First-principles data

shandite-type Ni3Pb2Se2 (R-3m) by TPSS -> density of states within about 0.2 eV of the Fermi energy 0.609 states/eV per atom
HfNbC2 (P-3m1), in the unit cell of TaNbC2 by r2SCAN -> density of states within about 0.2 eV of the Fermi energy 0.292 states/eV per atom, avg. Fermi velocity v_F 5.851 10⁵ m/s
Hf2TaC2N (P-3m1) by PBEsol -> density of states within about 0.2 eV of the Fermi energy 0.249 states/eV per atom, VRH shear modulus G 202.7 GPa, modulus of elasticity (Hill average) 492.5 GPa, elastic modulus C11 546.1 GPa, elastic modulus C12 139.7 GPa, elastic modulus C13 176.1 GPa
Pt (Fm-3m), -1.5% biaxial strain in the (001) plane by PBEsol -> density of states within about 0.2 eV of the Fermi energy 1.750 states/eV per atom, avg. Fermi velocity v_F 4.324 10⁵ m/s, direction-averaged Drude plasma frequency 9.024 eV, in-plane Drude plasma frequency 9.055 eV, c-axis unscreened plasma energy 8.960 eV, directionally averaged resistivity–mean free path product 3.456 10⁻¹⁶ Ω m²; vs experiment: unstrained Pt (Fm-3m): plasma energy 6.6 eV (300 K, infrared Drude fit), plasma energy 5.1 eV
Ta2RhAl5 (P4/mmm) by revPBE+SOC -> density of states within about 0.2 eV of the Fermi energy 0.568 states/eV per atom
alpha-tungsten carbide by LDA -> density of states within about 0.2 eV of the Fermi energy 0.150 states/eV per atom, direction-averaged Drude plasma frequency 3.438 eV, in-plane Drude plasma frequency 3.501 eV, c-axis unscreened plasma energy 3.309 eV, directionally averaged resistivity–mean free path product 23.62 10⁻¹⁶ Ω m², product of resistivity and electron mean free path in the ab plane 22.24 10⁻¹⁶ Ω m²
ZrC2 (P6/mmm) by PW91 -> density of states within about 0.2 eV of the Fermi energy 0.319 states/eV per atom, avg. Fermi velocity v_F 8.015 10⁵ m/s
ordered Ta0.5Nb0.5N (P4/mmm), in the unit cell of TaNbC2 by r2SCAN+SOC -> density of states within about 0.2 eV of the Fermi energy 0.480 states/eV per atom
A15 Nb3Ir by PBE -> density of states within about 0.2 eV of the Fermi energy 0.666 states/eV per atom
hcp rhenium, +2.4% equibiaxial strain in (0001), other strain components zero by PBE -> density of states within about 0.2 eV of the Fermi energy 0.920 states/eV per atom, avg. Fermi velocity v_F 4.386 10⁵ m/s, E_strained − E_unstrained 43.40 meV/atom, mean biaxial stress (tension positive) 18.06 GPa
Cu3Au-type TiPt3 by PBE (remark: doubtful) -> density of states within about 0.2 eV of the Fermi energy 0.386 states/eV per atom
Hf2ZrTaN4 (I-4m2) by PBE -> density of states within about 0.2 eV of the Fermi energy 0.350 states/eV per atom
Al2Ti (Immm), in the unit cell of Al2Cu by rVV10 -> density of states within about 0.2 eV of the Fermi energy 1.238 states/eV per atom, avg. Fermi velocity v_F 2.659 10⁵ m/s
CaCo2Ge2 (I4/mmm) by PBEsol -> density of states within about 0.2 eV of the Fermi energy 0.457 states/eV per atom, VRH shear modulus G 67.09 GPa, modulus of elasticity (Hill average) 166.9 GPa, elastic modulus C11 197.9 GPa, elastic modulus C12 71.89 GPa, elastic modulus C13 69.91 GPa
ZnCu (P63/mmc) by rev-vdW-DF2 -> density of states within about 0.2 eV of the Fermi energy 0.315 states/eV per atom
ZrS (P4/nmm), +2.25% shear strain between [100] and [001] by PBEsol -> density of states within about 0.2 eV of the Fermi energy 0.653 states/eV per atom, direction-averaged Drude plasma frequency 6.126 eV, directionally averaged resistivity–mean free path product 8.607 10⁻¹⁶ Ω m², E_strained − E_unstrained 0.712 meV/atom, shear stress σ_s 0.747 GPa
AlB2-type YB2 (P6/mmm), +2% uniaxial strain along [11-20], other dimensions held by r2SCAN -> density of states within about 0.2 eV of the Fermi energy 0.283 states/eV per atom, avg. Fermi velocity v_F 6.499 10⁵ m/s, direction-averaged Drude plasma frequency 5.104 eV, directionally averaged resistivity–mean free path product 12.65 10⁻¹⁶ Ω m², E_strained − E_unstrained 5.406 meV/atom, σ_uniaxial (tensile > 0) 6.916 GPa
4H-Ag (P63/mmc) by PBEsol -> density of states within about 0.2 eV of the Fermi energy 0.274 states/eV per atom, avg. Fermi velocity v_F 13.50 10⁵ m/s, direction-averaged Drude plasma frequency 8.944 eV, in-plane Drude plasma frequency 8.917 eV, c-axis unscreened plasma energy 8.998 eV, directionally averaged resistivity–mean free path product 8.536 10⁻¹⁶ Ω m²; vs experiment: Ag (Fm-3m): plasma energy 9 eV, plasma energy 8.88 eV (Drude fit to reflectance), plasma energy 9.2 eV (Drude fit with constant interband permittivity)
WMoC (P3m1), in the unit cell of HfMoC by PBE -> density of states within about 0.2 eV of the Fermi energy 0.603 states/eV per atom, avg. Fermi velocity v_F 5.511 10⁵ m/s
ZrOs (Pm-3m) by revTPSS -> density of states within about 0.2 eV of the Fermi energy 0.200 states/eV per atom
TiAl3 (Cmmm), on the lattice of CuAl3 by PBEsol -> density of states within about 0.2 eV of the Fermi energy 0.523 states/eV per atom, avg. Fermi velocity v_F 4.705 10⁵ m/s, direction-averaged Drude plasma frequency 5.666 eV, directionally averaged resistivity–mean free path product 9.956 10⁻¹⁶ Ω m²
SrPd2Ge2 (I4/mmm), on the lattice of CaPd2Ge2 by r2SCAN -> density of states within about 0.2 eV of the Fermi energy 0.536 states/eV per atom
fluorite-type AuGa2, in the unit cell of PtGa2 by WC -> density of states within about 0.2 eV of the Fermi energy 0.278 states/eV per atom, avg. Fermi velocity v_F 11.73 10⁵ m/s, elastic modulus C11 134.8 GPa, elastic modulus C12 118.5 GPa
rock-salt zirconium carbide, +0.75% equibiaxial strain in (001) by PBEsol+SOC -> density of states within about 0.2 eV of the Fermi energy 0.150 states/eV per atom, avg. Fermi velocity v_F 5.381 10⁵ m/s
B2 YZn by PBE -> density of states within about 0.2 eV of the Fermi energy 1.134 states/eV per atom, avg. Fermi velocity v_F 2.942 10⁵ m/s
cubic titanium carbide by MS2 -> density of states within about 0.2 eV of the Fermi energy 0.130 states/eV per atom
infinite-layer CaCuO2 by r2SCAN -> density of states within about 0.2 eV of the Fermi energy 0.171 states/eV per atom, avg. Fermi velocity v_F 6.848 10⁵ m/s
LiGaAl (P63/mmc) by WC -> density of states within about 0.2 eV of the Fermi energy 0.309 states/eV per atom
Ta2WIr (P4/mmm) by PBE -> density of states within about 0.2 eV of the Fermi energy 0.641 states/eV per atom
TiNbB (P3m1), in the unit cell of TiNbC by vdW-DF-cx -> density of states within about 0.2 eV of the Fermi energy 0.709 states/eV per atom, avg. Fermi velocity v_F 2.761 10⁵ m/s
dibarium nitride (R-3m) by PBEsol -> density of states within about 0.2 eV of the Fermi energy 0.670 states/eV per atom, avg. Fermi velocity v_F 2.784 10⁵ m/s, direction-averaged Drude plasma frequency 2.228 eV, in-plane Drude plasma frequency 2.619 eV, c-axis unscreened plasma energy 1.082 eV, directionally averaged resistivity–mean free path product 29.71 10⁻¹⁶ Ω m²
NaGe2 (P-3m1) by PBEsol -> density of states within about 0.2 eV of the Fermi energy 0.453 states/eV per atom, avg. Fermi velocity v_F 5.094 10⁵ m/s, VRH shear modulus G 17.10 GPa, modulus of elasticity (Hill average) 43.87 GPa, elastic modulus C11 95.58 GPa, elastic modulus C12 28.03 GPa